{"formula": "Sn₃PdBa₂", "sg": "Fmmm, orthorhombic", "xc": "r²SCAN", "ħω_p [eV]": 2.45, "√⟨v_F²⟩ [×10⁵ m/s]": 3.77, "λ × ρ_0 [×10⁻¹⁶ Ω m²]": 34.7, "minimum plasma frequency [eV]": 1.45, "plasma frequency along the direction where it is highest [eV]": 2.89, "product of resistivity and electron mean free path along the most favourable axis [×10⁻¹⁶ Ω m²]": 26.0}
{"formula": "Ca8P5Br", "sg": "I-4", "xc": "r²SCAN", "calculated rate of change of the minimum vertical gap with the natural logarithm of volume [eV]": 1.40, "incompressibility K [GPa]": 47.5}
{"formula": "V₄Si₂CN", "sg": "P-3m1, trigonal", "xc": "r²SCAN", "atomic volume [Å3/atom]": 11.1}
{"formula": "VSr₅N₅", "sg": "Pbcm, orthorhombic", "xc": "r2SCAN shifted to the HSE06 gap", "a-axis refractive index at 589 nm": 2.58, "n (E ∥ b, λ = 589 nm)": 2.63, "index of refraction for c-polarized light (589 nm)": 2.58}
{"formula": "SnPtLa₂", "sg": "Amm2, orthorhombic", "xc": "r²SCAN", "imaginary part of the interband dielectric function at 3 eV": 11, "imaginary part of the interband dielectric function at 5 eV": 10}
{"formula": "K2Cu3As4O12", "sg": "C2/m", "xc": "r²SCAN", "K_0 [GPa]": 49}
{"formula": "CoMn₂Sb", "sg": "Imm2, orthorhombic", "xc": "r²SCAN", "avg. Bader vol. (Mn) [Å3]": 12.5, "avg. Bader vol. (Co) [Å3]": 13.9, "avg. Bader vol. (Sb) [Å3]": 21.7}
{"formula": "YRbSe₄", "sg": "P4/nbm, tetragonal", "xc": "r2SCAN+rVV10 shifted to the HSE06 gap", "calculated onset energy in excess of the band gap E_g [eV]": 1.20, "direct absorption onset at α = 10 μm⁻¹ [eV]": 2.73, "linear absorption coefficient (direct transitions, 589 nm) [per μm]": 0.00, "theoretical maximum power conversion efficiency of a 0.5 μm thick solar cell from direct absorption [%]": 5.9}
{"formula": "Zr₄MnTe₈", "sg": "C2/m, monoclinic", "xc": "r2SCAN+rVV10", "atomic volume [Å3/atom]": 28.5}
{"formula": "MoNd₂N₄", "sg": "Fddd, orthorhombic", "xc": "r²SCAN", "E_f [eV atom⁻¹]": -1.28}
{"formula": "Y3RuIn2", "sg": "Cmmm", "xc": "r²SCAN", "calculated E_gap [eV]": 0.00}
{"formula": "Ti₂Ni₃Te₃O₁₆", "sg": "Cm, monoclinic", "xc": "r2SCAN+U shifted to the HSE06 gap", "calculated onset energy in excess of the band gap E_g [eV]": 1.10, "direct absorption onset at α = 10 μm⁻¹ [eV]": 4.62, "linear absorption coefficient (direct transitions, 589 nm) [per μm]": 0.0065, "theoretical maximum power conversion efficiency of a 0.5 μm thick solar cell from direct absorption [%]": 5.2}
{"formula": "Co₃La", "sg": "R-3m, rhombohedral", "xc": "r²SCAN", "max. atomic-sphere spin moment m_s [Bohr magnetons]": 1.90}
{"formula": "Sr2CaAl2As4", "sg": "C2/m", "xc": "HSE", "calculated direct band gap [eV]": 0.86, "bandgap calculated with spin–orbit coupling (SOC) [eV]": 0.77}
{"formula": "AmKRb₂Cl₆", "sg": "R-3m, rhombohedral", "xc": "r2SCAN+rVV10", "density of states effective mass for electrons [m0]": 5.8, "electron effective density of states (Nc) at 300 K [per cm³]": 3.5e+20, "energy difference from the first conduction band to the next with the same spin [eV]": 2.91, "opposite-spin CB edge relative to the overall CB minimum [eV]": 2.55, "hole mass [m0]": 21, "m_dh* [m0]": 11}
{"formula": "MoHg₃Te₂F₆", "sg": "C2/m, monoclinic", "xc": "r2SCAN+U+rVV10", "calculated direct band gap [eV]": 1.70, "bandgap calculated with spin–orbit coupling (SOC) [eV]": 1.53}
{"formula": "Au₇PtPd₄", "sg": "P-3m1, trigonal", "xc": "r²SCAN", "volume-specific absorption cross-section σ_abs/V of a small sphere in H₂O (400–700 nm) [μm²/μm³]": 20, "volume-specific absorption cross-section σ_abs/V of a small sphere in H₂O (700–1350 nm) [μm²/μm³]": 3.9}
{"formula": "V₁₂Ge₃Sb", "sg": "Pmmm, orthorhombic", "xc": "r²SCAN", "mean net atomic charge of V from Bader analysis [e]": 0.46, "mean net atomic charge of Ge from Bader analysis [e]": -1.37, "mean net atomic charge of Sb from Bader analysis [e]": -1.41}
{"formula": "La₂CaF₈", "sg": "C2/m, monoclinic", "xc": "r²SCAN", "calculated direct band gap [eV]": 7.08}
{"formula": "RuCsTeO₆", "sg": "Imma, orthorhombic", "xc": "r2SCAN shifted to the HSE06 gap", "a-axis refractive index at 589 nm": 3.31, "n (E ∥ b, λ = 589 nm)": 2.37, "index of refraction for c-polarized light (589 nm)": 2.54}
{"formula": "K3NaIn2Br6", "sg": "C2/m", "xc": "r2SCAN+rVV10", "electron band mass [m0]": 0.59}
{"formula": "Zr2Cu5Al", "sg": "Pbam", "xc": "r²SCAN", "imaginary part of the interband dielectric function at 0.5 eV": 58, "imaginary part of the interband dielectric function at 0.75 eV": 41, "imaginary part of the interband dielectric function at 1 eV": 31, "imaginary part of the interband dielectric function at 1.25 eV": 28, "imaginary part of the interband dielectric function at 1.5 eV": 27, "imaginary part of the interband dielectric function at 2 eV": 22}
{"formula": "ZnYLa₂O", "sg": "P4/mmm, tetragonal", "xc": "r²SCAN", "mean net atomic charge of La from Bader analysis [e]": 1.00, "mean net atomic charge of Y from Bader analysis [e]": 1.17, "mean net atomic charge of Zn from Bader analysis [e]": -1.64, "mean net atomic charge of O from Bader analysis [e]": -1.53}
{"formula": "GaBaAsO", "sg": "P6₃mc, hexagonal", "xc": "HSE", "calculated direct band gap [eV]": 1.71, "bandgap calculated with spin–orbit coupling (SOC) [eV]": 1.61}
{"formula": "Co₅KS₈", "sg": "C2/m, monoclinic", "xc": "r²SCAN", "electron band mass [m0]": 2.30}
{"formula": "SrCuMgF6", "sg": "P-31c", "xc": "r²SCAN", "E_f [eV atom⁻¹]": -3.27}
{"formula": "AgNaCsBr₃", "sg": "P2₁/m, monoclinic", "xc": "r2SCAN+rVV10", "cesium 5p occupation number per atom": 6.0, "DOS-weighted average of E − E_VBM over occupied Cs 5p states [eV]": -6.89, "silver 4d occupation number per atom": 9.9, "DOS-weighted average of E − E_VBM over occupied Ag 4d states [eV]": -2.25, "bromine 4p occupation number per atom": 5.7, "DOS-weighted average of E − E_VBM over occupied Br 4p states [eV]": -1.30}
{"formula": "BaDy2Se4", "sg": "Pnma", "xc": "r2SCAN+rVV10", "nearest-neighbour bond length d(Dy–Se) [Å]": 2.81, "nearest-neighbour bond length d(Ba–Se) [Å]": 3.30}
{"formula": "YN₃O₉", "sg": "P2₁/c, monoclinic", "xc": "r2SCAN+rVV10", "elastic stiffness C11 [GPa]": 50.2, "elastic stiffness C12 [GPa]": 18.9, "elastic stiffness C13 [GPa]": 13.9, "elastic stiffness C22 [GPa]": 95.5, "elastic stiffness C23 [GPa]": 6.7, "elastic stiffness C33 [GPa]": 45.8}
{"formula": "Ga₃RhBa₃", "sg": "C2/m, monoclinic", "xc": "r²SCAN", "gallium 4p occupation number per atom": 2.5, "centroid of the occupied Ga 4p PDOS (E_F = 0) [eV]": -1.68}
{"formula": "AgZr₃O", "sg": "Cmcm, orthorhombic", "xc": "r²SCAN", "average interband ε₂ between 800 and 2500 nm": 29}
{"formula": "Ba2In2Sb3", "sg": "C2/m", "xc": "r2SCAN+rVV10", "E_f [eV atom⁻¹]": -0.81}